First-principles data

rev-vdW-DF2 gives BHOC(CF3)(CHC(CF3)(O))(ads) on Ir(211) a Bader charge on the adsorbate (net) of -0.41 e, a work function shift on adsorption at 1 adsorbate per 1.82 nm² of 0.21 eV and a harmonic ν_max of the adsorbate of 3062 cm⁻¹.
rev-vdW-DF2 predicts that RhO(acac) adsorbed on the Rh(211) surface (acac: acetylacetonate) has a Bader charge on the adsorbate (net) of -0.92 e, a work function shift on adsorption at 1 adsorbate per 1.07 nm² of -0.47 eV and a harmonic ν_max of the adsorbate of 3054 cm⁻¹.
r2SCAN+rVV10 predicts that CHF3 on θ = 0.5 ML O (threefold hollows, 2×1) on W(110) (coverage 0.88 per nm², intact) has a Bader charge on the adsorbate (net, positive for electron loss) of -0.03 e and a work function shift upon adsorption of -0.01 eV.
r2SCAN+rVV10 gives SiF2 on bare CoSi2(111) terminated by a Si-Co-Si trilayer (coverage 0.91 per nm², intact) a Bader charge on the adsorbate (net, positive for electron loss) of 0.16 e and a work function shift upon adsorption of 0.14 eV.
r2SCAN+rVV10 predicts that SiMe3(NHSiMe3) adsorbed on Si(100)-(2×1), with one NH2 and one H on each dimer, and every NH2 on the same side of the row (coverage 0.85 per nm², intact) has a Bader charge on the adsorbate (net, positive for electron loss) of -0.01 e and a vacuum-level change caused by the adsorbate of 0.05 eV.
rev-vdW-DF2 gives CHCHCCHCHO adsorbed on Ru(0001) a Bader charge on the adsorbate (net) of -1.16 e, a work function shift on adsorption at 1 adsorbate per 1.02 nm² of -0.42 eV and a harmonic ν_max of the adsorbate of 3013 cm⁻¹.
r2SCAN+rVV10 predicts that pyridine adsorbed on fluorinated anatase TiO2(101), with 5.2 terminal F and 5.2 bridging F per nm² (coverage 0.86 per nm², intact) has a Bader charge on the adsorbate (net, positive for electron loss) of 0.22 e and a vacuum-level change caused by the adsorbate of -1.51 eV.
rev-vdW-DF2 gives BH2 adsorbed on Br-precovered Mo(110) with 6.2 Br atoms per nm² (1.12 nm² cell) a Bader charge on the adsorbate (net) of -0.59 e, an adsorbate-induced work function change of 0.08 eV and a harmonic ν_max of the adsorbate of 2524 cm⁻¹.
rev-vdW-DF2 gives SiH2F on the Mo/Si-terminated (110) surface of tetragonal MoSi2 a Bader charge on the adsorbate (net) of -0.28 e, a work function shift on adsorption at 1 adsorbate per 1.25 nm² of 0.29 eV and a harmonic ν_max of the adsorbate of 2147 cm⁻¹.
r2SCAN+rVV10 predicts that Si(nPr)Cl3 adsorbed on amorphous SiO2 with 4.1 Si-CH3 per nm² (coverage 0.69 per nm², intact) (remark: one small patch, and a learned potential made the glass) has a Bader charge on the adsorbate (net, positive for electron loss) of 0.00 e and a vacuum-level change caused by the adsorbate of 0.46 eV.
rev-vdW-DF2 predicts that SiH3 adsorbed on Co/Si-terminated CoSi(100) precovered with 8.5 Cl per nm² (1.17 nm² cell) (remark: the surface itself rearranges) has a Bader charge on the adsorbate (net) of 0.24 e, an adsorbate-induced work function change of -0.05 eV and a harmonic ν_max of the adsorbate of 2230 cm⁻¹.
r2SCAN+rVV10 gives (bis(trimethylsilyl)amido)diethylindium adsorbed on hydroxylated α-Al2O3(0001), with 15.3 bridging OH per nm² (coverage 0.73 per nm², intact) a Bader charge on the adsorbate (net, positive for electron loss) of -0.01 e and a vacuum-level change caused by the adsorbate of 0.76 eV.
rev-vdW-DF2 predicts that CH2CCHC(CH2)O adsorbed on the (010) surface of ScSi with mixed Sc/Si termination (lattice parameters c < a < b) has a Bader charge on the adsorbate (net) of -1.91 e, a work function shift on adsorption at 1 adsorbate per 1.16 nm² of 0.67 eV and a harmonic ν_max of the adsorbate of 3110 cm⁻¹.
rev-vdW-DF2 gives the Mo(NH3)Br4 adsorbate on the mixed molybdenum/nitrogen termination of beta-Mo2N(001) a Bader charge on the adsorbate (net) of -1.02 e, a work function shift on adsorption at 1 adsorbate per 1.08 nm² of -0.78 eV and a harmonic ν_max of the adsorbate of 3453 cm⁻¹.
rev-vdW-DF2 predicts that Al(CH3CH(CH2)CH3) adsorbed on Al-terminated γ-TiAl(110) has a Bader charge on the adsorbate (net) of -0.13 e, a work function shift on adsorption at 1 adsorbate per 1.37 nm² of -0.22 eV and a harmonic ν_max of the adsorbate of 3001 cm⁻¹.
rev-vdW-DF2 gives Ta(N(CH3)2)2(NH) adsorbed on N-terminated ε-TaN(10-11) a Bader charge on the adsorbate (net) of -0.40 e, a work function shift on adsorption at 1 adsorbate per 1.12 nm² of -1.16 eV and a harmonic ν_max of the adsorbate of 3307 cm⁻¹.
r2SCAN+rVV10 predicts that O2 on β-Si3N4(0001) with surface coverages of 6.0 NH2/nm² and 6.0 NH/nm² (coverage 0.67 per nm², intact) has a Bader charge on the adsorbate (net, positive for electron loss) of -0.02 e, a vacuum-level change caused by the adsorbate of 0.03 eV and a size of the Hirshfeld-partitioned spin moment on the adsorbed species of 1.98 Bohr magnetons.
rev-vdW-DF2 predicts that the CHNH2/Pt(111) adsorption system has a Bader charge on the adsorbate (net) of 0.09 e, a work function shift on adsorption at 1 adsorbate per 1.29 nm² of -0.85 eV and a harmonic ν_max of the adsorbate of 3385 cm⁻¹.
rev-vdW-DF2 predicts that SiOC(CH3)(CHC(CH3)(O)) adsorbed on Ru/Si-terminated CsCl-type RuSi(110) has a Bader charge on the adsorbate (net) of 0.28 e, a work function shift on adsorption at 1 adsorbate per 0.97 nm² of -1.51 eV and a harmonic ν_max of the adsorbate of 3099 cm⁻¹.
r2SCAN+rVV10 gives 1-dimethylamino-2-methyl-2-propanol adsorbed on bare Cu(111) (coverage 1.14 per nm², intact) a Bader charge on the adsorbate (net, positive for electron loss) of 0.00 e and a work function shift upon adsorption of -1.81 eV.
rev-vdW-DF2 predicts that COOH adsorbed on the NiSi (010) facet terminated by nickel and silicon (b axis shortest, c axis longest) has a Bader charge on the adsorbate (net) of -0.72 e, a work function shift on adsorption at 1 adsorbate per 1.16 nm² of -0.19 eV and a harmonic ν_max of the adsorbate of 3597 cm⁻¹.
rev-vdW-DF2 predicts that CHCC adsorbed on Al/Ir-terminated IrAl(110) has a Bader charge on the adsorbate (net) of -1.36 e, a work function shift on adsorption at 1 adsorbate per 1.02 nm² of -0.16 eV and a harmonic ν_max of the adsorbate of 3056 cm⁻¹.
rev-vdW-DF2 gives Ir(PF3)4 adsorbed at the (011) face of IrSi with Si termination (axis convention b < a < c) (remark: some starts fell apart, so it may be short-lived) a Bader charge on the adsorbate (net) of -0.46 e, a work function shift on adsorption at 1 adsorbate per 1.57 nm² of 0.13 eV and a harmonic ν_max of the adsorbate of 890 cm⁻¹.
rev-vdW-DF2 predicts that the CH3NHCH2/Co(0001) adsorption system has a Bader charge on the adsorbate (net) of -0.19 e, a work function shift on adsorption at 1 adsorbate per 0.85 nm² of -1.25 eV and a harmonic ν_max of the adsorbate of 3353 cm⁻¹.
rev-vdW-DF2 predicts that Ni(EtCp) adsorbed on Al/Ni-terminated NiAl(110) has a Bader charge on the adsorbate (net) of -0.64 e, a work function shift on adsorption at 1 adsorbate per 0.94 nm² of -0.64 eV and a harmonic ν_max of the adsorbate of 3147 cm⁻¹.
r2SCAN+rVV10 predicts that Co(CO)3(NO) adsorbed on bare C54-TiSi2(001) (coverage 0.64 per nm², intact) (remark: partly dissociated, with a bond stretched by over 18%; the thin slab distorts; the surface is metastable, as it has a lower form; at best metastable, as a reacted form is lower in r2SCAN+rVV10) has a Bader charge on the adsorbate (net, positive for electron loss) of -3.38 e and a work function shift upon adsorption of 0.56 eV.
r2SCAN+rVV10 gives NF3 adsorbed on freestanding monolayer h-BN (coverage 0.74 per nm², intact) a Bader charge on the adsorbate (net, positive for electron loss) of -0.02 e and a vacuum-level change caused by the adsorbate of -0.08 eV.
r2SCAN+rVV10 gives SiCl4 adsorbed on H-terminated Ge(100)-(2×1) with one H per dimer atom (coverage 0.78 per nm², intact) a Bader charge on the adsorbate (net, positive for electron loss) of -0.03 e and a vacuum-level change caused by the adsorbate of -0.03 eV.
rev-vdW-DF2 gives (CH3)3CNH adsorbed on the Si-terminated Mo5Si3(110) surface a Bader charge on the adsorbate (net) of -0.44 e, a work function shift on adsorption at 1 adsorbate per 1.01 nm² of -0.61 eV and a harmonic ν_max of the adsorbate of 3285 cm⁻¹.
r2SCAN+rVV10 predicts that SiH(NMe2)3 adsorbed on a free monolayer of MoS2, with one top S in 16 missing (coverage 0.72 per nm², intact) (remark: the gap nearly closes, so it's sensitive to the cell and method) has a Bader charge on the adsorbate (net, positive for electron loss) of 0.02 e and a vacuum-level change caused by the adsorbate of -0.33 eV.
rev-vdW-DF2 predicts that Ti(CH3CH(CH3)O)4(NH) adsorbed on N/Ti-terminated TiN(100) has a Bader charge on the adsorbate (net) of -1.38 e, a work function shift on adsorption at 1 adsorbate per 1.34 nm² of -0.25 eV and a harmonic ν_max of the adsorbate of 3413 cm⁻¹.
rev-vdW-DF2 predicts that CH2NH2 adsorbed on the Si-terminated TaSi2(10-12) surface has a Bader charge on the adsorbate (net) of -0.62 e, a work function shift on adsorption at 1 adsorbate per 1.53 nm² of -0.48 eV and a harmonic ν_max of the adsorbate of 3358 cm⁻¹.